Simulation summary

At the r²SCAN level, Li7VAs4 [C2/c] shows a principal EFG component V<sub>zz</sub> at the V site of 0.35 ×10²¹ V/m², an asymmetry parameter of the electric field gradient at V of 0.42, a V quadrupolar coupling constant C<sub>Q</sub> (absolute value) of 0.439 MHz and a highest pure quadrupole resonance frequency of vanadium of 0.092 MHz.
According to r²SCAN, Ba1 Cd2 O8 P2 [R-3, rhombohedral] has an electron effective mass in the ab plane of 0.45 m0 and a m<sub>e</sub>* along c of 0.67 m0.